Computed values

When F on C's site in 3C-SiC (F-43m) (charge +1, F relaxed off the site, no free-carrier scattering, 1e20 defects/cm³) is calculated with r2SCAN + T-matrix and Boltzmann transport (remark: this method missed its lab check on dopants that give free carriers; the defect's scattering is probably a little low; its structure depends on the supercell's size), the mean inverse phonon lifetime at 2 THz from defect-induced force-constant changes alone is 0.48 ns⁻¹, the mean inverse phonon lifetime at 3 THz from defect-induced force-constant changes alone is 3.5 ns⁻¹, the mean inverse phonon lifetime at 4 THz from defect-induced force-constant changes alone is 21 ns⁻¹, the mean inverse phonon lifetime at 6 THz from defect-induced force-constant changes alone is 230 ns⁻¹, the mean inverse phonon lifetime at 8 THz from defect-induced force-constant changes alone is 140 ns⁻¹ and the mean inverse phonon lifetime at 12 THz from defect-induced force-constant changes alone is 100 ns⁻¹.
When interstitial V in diamond cubic Si (Fd-3m) (charge +2, 3 unpaired electrons, no free-carrier scattering, 1e20 defects/cm³) is calculated with r2SCAN + T-matrix and Boltzmann transport (remark: this method missed its lab check on dopants that give free carriers; leaves out scattering by the defect's spin or reorientation), the mean inverse phonon lifetime at 1 THz from defect-induced force-constant changes alone is 0.013 ns⁻¹, the mean inverse phonon lifetime at 1.5 THz from defect-induced force-constant changes alone is 0.078 ns⁻¹, the mean inverse phonon lifetime at 2 THz from defect-induced force-constant changes alone is 0.31 ns⁻¹, the mean inverse phonon lifetime at 3 THz from defect-induced force-constant changes alone is 3.5 ns⁻¹, the mean inverse phonon lifetime at 4 THz from defect-induced force-constant changes alone is 42 ns⁻¹ and the mean inverse phonon lifetime at 6 THz from defect-induced force-constant changes alone is 110 ns⁻¹.
We ran r2SCAN + T-matrix and Boltzmann transport on a Ba substitutional in cubic carbon (Fd-3m, cubic) (neutral defects at 1e20 cm⁻³) (remark: this method missed its lab check) and found that its mean inverse phonon lifetime at 4 THz from defect-induced force-constant changes alone is 0.35 ns⁻¹, its mean inverse phonon lifetime at 6 THz from defect-induced force-constant changes alone is 1.9 ns⁻¹, its mean inverse phonon lifetime at 8 THz from defect-induced force-constant changes alone is 6.6 ns⁻¹, its mean inverse phonon lifetime at 12 THz from defect-induced force-constant changes alone is 59 ns⁻¹, its mean inverse phonon lifetime at 16 THz from defect-induced force-constant changes alone is 240 ns⁻¹ and its mean inverse phonon lifetime at 24 THz from defect-induced force-constant changes alone is 170 ns⁻¹.
We ran HSE06 (partly with r2SCAN force constants) + T-matrix and Boltzmann transport on interstitial Cu in gallium arsenide (q = +1, n_def = 1 × 10²⁰ cm⁻³, no scattering by free carriers) (remark: the same calculation in r2SCAN missed its lab check on dopants that give free carriers; the defect's scattering is probably a little low; rough, as it relaxed to another structure than r2SCAN's; that move may be an artifact of one k-point) and found that its mean inverse phonon lifetime at 0.5 THz from defect-induced force-constant changes alone is 0.026 ns⁻¹, its mean inverse phonon lifetime at 1 THz from defect-induced force-constant changes alone is 0.61 ns⁻¹, its mean inverse phonon lifetime at 1.5 THz from defect-induced force-constant changes alone is 8.7 ns⁻¹, its mean inverse phonon lifetime at 2 THz from defect-induced force-constant changes alone is 73 ns⁻¹, its mean inverse phonon lifetime at 3 THz from defect-induced force-constant changes alone is 20 ns⁻¹ and its mean inverse phonon lifetime at 4 THz from defect-induced force-constant changes alone is 13 ns⁻¹.
We ran r2SCAN + T-matrix and Boltzmann transport on a Br-on-Ge substitution in zinc-blende GeSi (ordered approximant, net defect charge +1 e, 1×10²⁶ defects/m³, e-ph scattering omitted) (remark: this method missed its lab check on dopants that give free carriers; rough, as its electronic state depends on the k-points; the real, disordered material conducts heat much less well; rough, as an atom is too loosely held to be harmonic) and found that its mean inverse phonon lifetime at 0.5 THz from defect-induced force-constant changes alone is 0.075 ns⁻¹, its mean inverse phonon lifetime at 1 THz from defect-induced force-constant changes alone is 1.4 ns⁻¹, its mean inverse phonon lifetime at 1.5 THz from defect-induced force-constant changes alone is 32 ns⁻¹, its mean inverse phonon lifetime at 2 THz from defect-induced force-constant changes alone is 110 ns⁻¹, its mean inverse phonon lifetime at 3 THz from defect-induced force-constant changes alone is 95 ns⁻¹ and its mean inverse phonon lifetime at 4 THz from defect-induced force-constant changes alone is 100 ns⁻¹.
When Li on Zn's site in ZnInGaO4 (R3m) (ordered model, charge -1, no free-carrier scattering, 1e20 defects/cm³) is calculated with PBEsol (partly with r2SCAN force constants) + T-matrix and Boltzmann transport (remark: the same calculation in r2SCAN missed its lab check on dopants that give free carriers; the defect's scattering is probably a little low; the real, disordered material conducts heat much less well), the mean inverse phonon lifetime at 0.5 THz from defect-induced force-constant changes alone is 0.0023 ns⁻¹, the mean inverse phonon lifetime at 1 THz from defect-induced force-constant changes alone is 0.048 ns⁻¹, the mean inverse phonon lifetime at 1.5 THz from defect-induced force-constant changes alone is 0.31 ns⁻¹, the mean inverse phonon lifetime at 2 THz from defect-induced force-constant changes alone is 2.0 ns⁻¹, the mean inverse phonon lifetime at 3 THz from defect-induced force-constant changes alone is 13 ns⁻¹ and the mean inverse phonon lifetime at 4 THz from defect-induced force-constant changes alone is 40 ns⁻¹.
We ran r2SCAN + T-matrix and Boltzmann transport on a Sn-on-B substitution in cubic boron arsenide (q = +1, n_def = 1 × 10²⁰ cm⁻³, no scattering by free carriers) (remark: this method missed its lab check on dopants that give free carriers) and found that its mean inverse phonon lifetime at 1.5 THz from defect-induced force-constant changes alone is 0.14 ns⁻¹, its mean inverse phonon lifetime at 2 THz from defect-induced force-constant changes alone is 0.49 ns⁻¹, its mean inverse phonon lifetime at 3 THz from defect-induced force-constant changes alone is 4.2 ns⁻¹, its mean inverse phonon lifetime at 4 THz from defect-induced force-constant changes alone is 59 ns⁻¹, its mean inverse phonon lifetime at 6 THz from defect-induced force-constant changes alone is 59 ns⁻¹ and its mean inverse phonon lifetime at 8 THz from defect-induced force-constant changes alone is 33 ns⁻¹.
When Mo on Zn's site in wurtzite ZnO (P63mc) (charge +4, no free-carrier scattering, 1e20 defects/cm³) is calculated with r2SCAN + T-matrix and Boltzmann transport (remark: this method missed its lab check on dopants that give free carriers; the defect's scattering is probably a little low; the change in the bonds probably reaches beyond the atoms calculated; rough, as a distortion around the defect is nearly unstable), the mean inverse phonon lifetime at 1.5 THz from defect-induced force-constant changes alone is 64 ns⁻¹, the mean inverse phonon lifetime at 2 THz from defect-induced force-constant changes alone is 230 ns⁻¹, the mean inverse phonon lifetime at 3 THz from defect-induced force-constant changes alone is 150 ns⁻¹ and the mean inverse phonon lifetime at 4 THz from defect-induced force-constant changes alone is 140 ns⁻¹.
We ran HSE06 (partly with r2SCAN force constants) + T-matrix and Boltzmann transport on interstitial H in wurtzite AlN (P63mc) (charge +1, no free-carrier scattering, 1e20 defects/cm³) (remark: the same calculation in r2SCAN missed its lab check on dopants that give free carriers; the defect's scattering is probably a little low; rough, as an atom is too loosely held to be harmonic) and found that its mean inverse phonon lifetime at 2 THz from defect-induced force-constant changes alone is 8.2 ns⁻¹, its mean inverse phonon lifetime at 3 THz from defect-induced force-constant changes alone is 130 ns⁻¹, its mean inverse phonon lifetime at 4 THz from defect-induced force-constant changes alone is 390 ns⁻¹, its mean inverse phonon lifetime at 6 THz from defect-induced force-constant changes alone is 91 ns⁻¹, its mean inverse phonon lifetime at 8 THz from defect-induced force-constant changes alone is 100 ns⁻¹ and its mean inverse phonon lifetime at 12 THz from defect-induced force-constant changes alone is 130 ns⁻¹.
We ran r2SCAN + T-matrix and Boltzmann transport on a Mn-on-In substitution in indium phosphide (1 × 10^20 defects per cm^3, each with charge -1 and 5 unpaired electrons, no phonon scattering by free carriers) (remark: this method missed its lab check on dopants that give free carriers; the defect's scattering is probably a little low; leaves out scattering by the defect's spin or reorientation; the change in the bonds probably reaches beyond the atoms calculated) and found that its mean inverse phonon lifetime at 0.5 THz from defect-induced force-constant changes alone is 0.015 ns⁻¹, its mean inverse phonon lifetime at 1 THz from defect-induced force-constant changes alone is 0.34 ns⁻¹, its mean inverse phonon lifetime at 1.5 THz from defect-induced force-constant changes alone is 2.6 ns⁻¹, its mean inverse phonon lifetime at 2 THz from defect-induced force-constant changes alone is 12 ns⁻¹ and its mean inverse phonon lifetime at 3 THz from defect-induced force-constant changes alone is 16 ns⁻¹.
When a Ce-on-Al substitution in corundum (alumina) (q = +1, n_def = 1 × 10²⁰ cm⁻³, no scattering by free carriers) is calculated with HSE06 (partly with r2SCAN force constants) + T-matrix and Boltzmann transport (remark: the same calculation in r2SCAN missed its lab check on dopants that give free carriers; the defect's scattering is probably a little low), the mean inverse phonon lifetime at 2 THz from defect-induced force-constant changes alone is 0.94 ns⁻¹, the mean inverse phonon lifetime at 3 THz from defect-induced force-constant changes alone is 5.6 ns⁻¹, the mean inverse phonon lifetime at 4 THz from defect-induced force-constant changes alone is 26 ns⁻¹, the mean inverse phonon lifetime at 6 THz from defect-induced force-constant changes alone is 180 ns⁻¹, the mean inverse phonon lifetime at 8 THz from defect-induced force-constant changes alone is 170 ns⁻¹ and the mean inverse phonon lifetime at 12 THz from defect-induced force-constant changes alone is 180 ns⁻¹.
When a K-on-Ga substitution in gallium nitride (q = -2, n_def = 1 × 10²⁰ cm⁻³, no scattering by free carriers) is calculated with PBEsol (partly with r2SCAN force constants) + T-matrix and Boltzmann transport (remark: the same calculation in r2SCAN missed its lab check on dopants that give free carriers; the defect's scattering is probably a little low), the mean inverse phonon lifetime at 1 THz from defect-induced force-constant changes alone is 0.38 ns⁻¹, the mean inverse phonon lifetime at 1.5 THz from defect-induced force-constant changes alone is 2.6 ns⁻¹, the mean inverse phonon lifetime at 2 THz from defect-induced force-constant changes alone is 25 ns⁻¹, the mean inverse phonon lifetime at 3 THz from defect-induced force-constant changes alone is 110 ns⁻¹, the mean inverse phonon lifetime at 4 THz from defect-induced force-constant changes alone is 77 ns⁻¹ and the mean inverse phonon lifetime at 6 THz from defect-induced force-constant changes alone is 71 ns⁻¹.
When a Hf substitutional in germanium (1×10²⁰ cm⁻³ neutral defects, hafnium relaxed off-site into a vacancy–interstitial-like configuration) is calculated with PBEsol (partly with r2SCAN force constants) + T-matrix and Boltzmann transport (remark: the same calculation in r2SCAN missed its lab check; rough, as its electronic state depends on the k-points; the host's gap nearly or wholly closes in this functional; rough, as an atom is too loosely held to be harmonic; sensitive to a small gap between the defect's levels), the mean inverse phonon lifetime at 0.5 THz from defect-induced force-constant changes alone is 31 ns⁻¹, the mean inverse phonon lifetime at 1 THz from defect-induced force-constant changes alone is 32 ns⁻¹, the mean inverse phonon lifetime at 1.5 THz from defect-induced force-constant changes alone is 38 ns⁻¹, the mean inverse phonon lifetime at 2 THz from defect-induced force-constant changes alone is 110 ns⁻¹, the mean inverse phonon lifetime at 3 THz from defect-induced force-constant changes alone is 140 ns⁻¹ and the mean inverse phonon lifetime at 4 THz from defect-induced force-constant changes alone is 140 ns⁻¹.
When an In-on-Ga substitution in β-gallium oxide (C2/m, monoclinic) (oct. Ga site, uncharged, defect conc. 1E20/cm³) is calculated with r2SCAN + T-matrix and Boltzmann transport (remark: this method missed its lab check), the mean inverse phonon lifetime at 1.5 THz from defect-induced force-constant changes alone is 0.37 ns⁻¹, the mean inverse phonon lifetime at 2 THz from defect-induced force-constant changes alone is 1.5 ns⁻¹, the mean inverse phonon lifetime at 3 THz from defect-induced force-constant changes alone is 9.0 ns⁻¹, the mean inverse phonon lifetime at 4 THz from defect-induced force-constant changes alone is 23 ns⁻¹ and the mean inverse phonon lifetime at 6 THz from defect-induced force-constant changes alone is 23 ns⁻¹.